Simulation summary

r²SCAN+D3(BJ) run on C18H12N2O2 (space group No. 2) (remark: without LO-TO splitting) finished: top optical phonon = 3210 cm⁻¹
WC run on ZrAgZn2 (space group No. 225) (remark: without LO-TO splitting) finished: top optical phonon = 212 cm⁻¹